Simulation summary

MnTiO2Br2 (Pmm2) by rev-vdW-DF2 -> volume 18.6 Å³/atom
Sr2MgMoO6 (I4/m), +1.2% uniaxial strain along [100] by PET-OMat-S (machine-learned potential) (remark: without LO-TO splitting) -> highest zone-center phonon frequency 772 cm-1
Nb2CN (P4/mmm), +1.5% shear strain between [001] and [110] by DFT-PBE (remark: doubtful: the differences between the cells may be largely numerical noise or rounding) -> density of states within about 0.2 eV of the Fermi level 0.454 states/eV per atom
GeBiSbSe<sub>4</sub>, nanosheet by optB88-vdW -> formation energy -0.25 eV/atom
Mg<sub>2</sub>SnGeO<sub>6</sub> (No. 146), -1% [11-20] uniaxial strain by rigid-ion Morse (force field) -> energy relative to the unstrained cell 0.845 meV/atom, uniaxial stress, positive in tension -2.558 GPa
2H-carborundum (No. 186), initial structure: wurtzite by DFT-PBEsol -> energy relative to the R3m structure 2.28 meV/atom
Fe<sub>2</sub>Co<sub>2</sub>Ni (No. 12), pressure: 2.5 GPa by DFT-PBE -> longest distance from Ni to its first shell of neighbours 2.501 Å, change in volume -1.273 %
LiMgPtSn (No. 216) by PET-OMat-S (machine-learned potential) -> longitudinal speed of sound in a polycrystal 3.934 km/s, transverse speed of sound in a polycrystal 2.036 km/s, elastic Debye temperature 263.7 K